B3LYP-D4/C-PCM with no outer waters predicts that the neutral complex [Ta(C$_4$H$_4$O$_6$)(OH)$_3$(H$_2$O)] in water (distorted octahedral, singlet, ligand bound by 1 alcohol O and 1 carboxyl O, protonated at alcohol O and carboxyl O; ligand, in any protonation state: L-tartrate) has a bond length from Ta to the ligand's alcohol O of 1.961 Å, a d(Ta–O_carboxyl) of 2.131 Å, a length of the shortest Ta–OH bond of 1.916 Å, a maximum Ta–O bond length to a hydroxide ligand of 1.926 Å and a r(Ta–O$_{water}$) of 2.278 Å.